Experimentally, Ni (Fm-3m) has a shear modulus of 80 GPa, a Young's modulus of 210 GPa (298 K) and a C11 of 245 GPa (fcc).
Q: What does PBEsol give for fcc nickel?
A: The density of states within about 0.2 eV of the Fermi energy is 1.659 states/eV per atom, the ⟨vF⟩ is 2.848 10⁵ m/s, the spin polarization ratio near the Fermi energy is -79.52 %, the Hill shear modulus is 106.9 GPa, the VRH Young's modulus is 277.2 GPa and the C11 is 315.9 GPa.

Q: What does revPBE give for orthorhombic WMoFeB2 (Cmmm)?
A: The density of states within about 0.2 eV of the Fermi energy is 0.491 states/eV per atom, the spin polarization ratio near the Fermi energy is -28.35 % and the largest local magnetic moment (spin contribution) is 1.663 Bohr magnetons.

Task: estimate the optB88-vdW result for trigonal Mo2NbCN2 (P3m1) (using the Ta2NbCN2 cell parameters).
Answer: density of states within about 0.2 eV of the Fermi energy 0.349 states/eV per atom

Task: estimate the TPSS result for monoclinic MnFe3 (C2/m) (uniaxial [100] strain of +1.5%, laterally clamped).
Answer: density of states within about 0.2 eV of the Fermi energy 1.656 states/eV per atom and ⟨vF⟩ 2.887 10⁵ m/s

Q: What does PBEsol give for a sheet of Hf2V2S3Se5 (on the lattice of Hf2Sn2S3Se5)?
A: The density of states within about 0.2 eV of the Fermi energy is 0.594 states/eV per atom, the spin polarization ratio near the Fermi energy is 96.79 % and the largest local magnetic moment (spin contribution) is 1.322 Bohr magnetons.

Q: What does PBE give for rhombohedral Sm2YCdZn4 (R-3m)?
A: The density of states within about 0.2 eV of the Fermi energy is 1.855 states/eV per atom, the spin polarization ratio near the Fermi energy is 69.74 % and the largest local magnetic moment (spin contribution) is 5.578 Bohr magnetons.

Task: estimate the LDA result for orthorhombic ReNi2Zn (Pmmm).
Answer: density of states within about 0.2 eV of the Fermi energy 0.801 states/eV per atom and ⟨vF⟩ 2.642 10⁵ m/s

Q: What does WC give for orthorhombic Ta2AuMg (Pmmm)?
A: The density of states within about 0.2 eV of the Fermi energy is 0.973 states/eV per atom and the ⟨vF⟩ is 3.312 10⁵ m/s.

Q: What does LDA+SOC give for hexagonal HfMoS4 (P-6m2) (-1.5% biaxial strain parallel to (0001), zero out-of-plane strain) (remark: doubtful)?
A: The density of states within about 0.2 eV of the Fermi energy is 0.129 states/eV per atom.

Q: What does PW91 give for C40 niobium disilicide (P6422)?
A: The density of states within about 0.2 eV of the Fermi energy is 0.391 states/eV per atom.

Q: What does PBE give for AlB2-type vanadium diboride (uniaxial [1-100] strain of -1.6%)?
A: The density of states within about 0.2 eV of the Fermi energy is 0.415 states/eV per atom, the ⟨vF⟩ is 4.807 10⁵ m/s, the ΔE vs. the undeformed cell is 4.047 meV atom⁻¹ and the uniaxial stress (tension positive) is -10.52 GPa.

Task: estimate the PBE result for cubic Nb3Ge (niobium-germanium) (Pm-3m).
Answer: density of states within about 0.2 eV of the Fermi energy 0.928 states/eV per atom

Q: What does r2SCAN give for cubic TaRu3 (Pm-3m)?
A: The density of states within about 0.2 eV of the Fermi energy is 1.057 states/eV per atom and the ⟨vF⟩ is 5.066 10⁵ m/s.

Q: What does PBEsol give for InNaSe (P4/mmm)?
A: The density of states within about 0.2 eV of the Fermi energy is 0.338 states/eV per atom and the ⟨vF⟩ is 6.430 10⁵ m/s.

Task: estimate the revPBE result for rhombohedral ZrTi2MoN4 (R3m) (pressure: 1.5 GPa).
Answer: density of states within about 0.2 eV of the Fermi energy 0.462 states/eV per atom

Task: estimate the PBE result for Pt2GeSi (P21/m).
Answer: density of states within about 0.2 eV of the Fermi energy 0.249 states/eV per atom

Task: estimate the PBE result for orthorhombic TiMo2CrB4 (Amm2) (-1% isotropic strain within the (100) plane).
Answer: density of states within about 0.2 eV of the Fermi energy 0.558 states/eV per atom, ΔE vs. the undeformed cell 3.876 meV atom⁻¹ and avg. in-plane stress (+ = tension) -6.155 GPa

Q: What does optB88-vdW give for tetragonal VWGe2Si2 (P4/mmm) (+2% biaxial strain parallel to (001), zero out-of-plane strain)?
A: The density of states within about 0.2 eV of the Fermi energy is 0.383 states/eV per atom, the ΔE vs. the undeformed cell is 12.88 meV atom⁻¹ and the avg. in-plane stress (+ = tension) is 6.754 GPa.

Task: estimate the r2SCAN result for Ru5Pt3 (P-6m2).
Answer: density of states within about 0.2 eV of the Fermi energy 1.080 states/eV per atom

Task: estimate the PBEsol result for monoclinic Ni3Sn4 (C2/m).
Answer: density of states within about 0.2 eV of the Fermi energy 0.397 states/eV per atom

Task: estimate the LDA result for trigonal NbMoSSe3 (P3m1).
Answer: density of states within about 0.2 eV of the Fermi energy 0.468 states/eV per atom

Q: What does PBE give for CsKFe4As4 (Cmmm) (-2.25% uniaxial strain along [100])?
A: The density of states within about 0.2 eV of the Fermi energy is 0.781 states/eV per atom, the spin polarization ratio near the Fermi energy is -61.70 %, the largest local magnetic moment (spin contribution) is 0.979 Bohr magnetons, the ΔE vs. the undeformed cell is 2.736 meV atom⁻¹ and the uniaxial stress (tension positive) is -1.800 GPa.

Task: estimate the optB88-vdW result for HfNiSi2 (Pmma) (at 12 GPa).
Answer: density of states within about 0.2 eV of the Fermi energy 0.477 states/eV per atom

Task: estimate the r2SCAN+rVV10 result for trigonal WSnSe4 (P3m1) (using the WSnS4 cell parameters).
Answer: density of states within about 0.2 eV of the Fermi energy 0.184 states/eV per atom

Q: What does PBE give for rhombohedral BiRuTi2O6 (R3)?
A: The density of states within about 0.2 eV of the Fermi energy is 0.358 states/eV per atom.

Task: estimate the vdW-DF-C09 result for monoclinic Co2Ag2In3Al3 (Pm) (-4.5% isotropic strain within the (001) plane).
Answer: density of states within about 0.2 eV of the Fermi energy 0.422 states/eV per atom and avg. in-plane stress (+ = tension) -4.841 GPa

Q: What does r2SCAN give for orthorhombic Ta2WMoP4 (Pmm2) (uniaxial [100] strain of -1%)?
A: The density of states within about 0.2 eV of the Fermi energy is 0.426 states/eV per atom, the ΔE vs. the undeformed cell is 1.193 meV atom⁻¹ and the uniaxial stress (tension positive) is -2.537 GPa.

Task: estimate the PBE result for hexagonal HfMoN2 (P-6m2).
Answer: density of states within about 0.2 eV of the Fermi energy 0.279 states/eV per atom, ⟨vF⟩ 2.343 10⁵ m/s, Hill shear modulus 181.5 GPa, VRH Young's modulus 450.2 GPa, C11 513.8 GPa and C12 166.3 GPa

Task: estimate the LDA result for orthorhombic Ag5CoSn2 (Pmm2).
Answer: density of states within about 0.2 eV of the Fermi energy 0.547 states/eV per atom

Q: What does r2SCAN give for rhombohedral Ti3V2N5 (R-3m) (uniaxial [0001] strain of +3%)?
A: The density of states within about 0.2 eV of the Fermi energy is 0.500 states/eV per atom and the uniaxial stress (tension positive) is 12.69 GPa.

Task: estimate the TPSS result for hexagonal PtSTe (P-6m2).
Answer: density of states within about 0.2 eV of the Fermi energy 0.553 states/eV per atom

Q: What does r2SCAN give for a sheet of HfBiCl (+1% biaxial strain in its plane)?
A: The density of states within about 0.2 eV of the Fermi energy is 0.573 states/eV per atom and the average in-plane stress (tensile positive) is 1.049 N/m.